[DFT (PBEsol)] imiterite (Ag2HgS2) [P21/c], (010) surface, 11.8 Å film: ionization potential = 5.3 eV
[HSE06 hybrid DFT] SrCaSi (1 1 0) surface [F-43m], film thickness 10.4 Å: ionization potential = 3.3 eV
[HLE16] Cs2TlSb (1 0 0) surface [Imm2], film thickness 9.2 Å: ionization potential = 2.1 eV
[DFT (PBEsol)] BeZnS2 (0 1 0) surface [Pmc2_1], film thickness 18.8 Å: ionization potential = 6.0 eV
[rMS-RPBEl] Rb2KAs (0001) surface [P6_3/mmc], film thickness 10.7 Å: ionization potential = 1.7 eV
[r2SCAN+rVV10] MgPb3S3Se [Cm], (010) surface, 4.1 Å film: ionization potential = 5.2 eV
[HSE12] CaV2O6 (calcium metavanadate) [C2/c], (1 1 0) surface, film thickness 14.0 Å: ionization potential = 8.2 eV
[HISS] Fr2SnI4 (1 0 0) surface [I4/mmm], film thickness 9.2 Å: ionization potential = 5.3 eV